{"compound": "AlHf4C2O", "space_group": "P-6m2, hexagonal", "method": "r2SCAN", "average imaginary part of the interband relative permittivity (800–2500 nm)": 25}
{"compound": "SnAu2P2", "space_group": "Cmcm, orthorhombic", "method": "r2SCAN", "average imaginary part of the interband relative permittivity (800–2500 nm)": 30}